Computed values

PET-OMat-S (machine-learned potential) run on tetragonal TlCuMnSe2 [I-4m2], V_Se^×, 25-atom cell, from the pure elements (remark: not the ground state) finished: formation enthalpy = 2.60 eV
GGA-PBEsol run on orthorhombic Hf2TiNbSi8 [C222], Nb_Hf^×, 36-atom cell, from the pure elements finished: formation enthalpy = -0.16 eV
r2SCAN+D3(BJ) run on Ta2Sn3Se10 [P-1], neutral Se-on-Sn antisite (site 2 of 2), 30-atom cell, from the pure elements finished: formation enthalpy = 1.96 eV
r2SCAN+SOC run on orthorhombic Ru7IrSi8 [Fmmm], V_Si^× (next to 2 Ir and 6 Ru), 32-atom cell, from the pure elements (remark: doubtful: it includes the strain energy of another functional's geometry) finished: formation enthalpy = -0.51 eV